First-principles data

When the (001) surface of Ba2IrO5 in Pnma (ending in Ba over O, from the bulk band edges) is calculated with DFT-HSE06, the electron affinity χ is 2.4 eV.

We ran DFT-r2SCAN on the (001) surface of Sr2CuGaO3S in P4/nmm (ending in O over Sr, from the bulk band edges) and found that its electron affinity χ is 1.6 eV.

When a (001)-oriented surface of Ba<sub>2</sub>SrWO<sub>6</sub> in I4/m, tetragonal (O termination above 2 Ba, from the bulk band edges) is calculated with DFT-r2SCAN, the electron affinity χ is 0.9 eV.

We ran DFT-HSE06 on a (001)-oriented surface of Ge(SeO<sub>3</sub>)<sub>2</sub> in P2<sub>1</sub>/c, monoclinic (O termination above Se, from the bulk band edges) and found that its electron affinity χ is 3.4 eV.